α-Al₂O₃(0001) slab with a fluorinated surface holding 10.2 F per nm², ligand transfer F* + BCl3 → Cl* + BFCl2, which hands Cl to a top Al atom (originally bonded to 2 O and 2 F; already with 2 Cl in place of as many F), in-plane supercell area: 1.37 nm2 by r²SCAN+rVV10 (remark: the ligand ends on another atom; the starting surface has a lower form) → Cl-Al distance in the product between the atoms that were meant to bond 4.85 angstrom